Calculated properties

an optimally tuned hybrid (PBE-based, with a spin-orbit correction) run on Cu2HgSiS4 (space group Pmn21) finished: excess of the minimum direct energy gap over E_g as predicted by the optimally tuned hybrid = 0.00 eV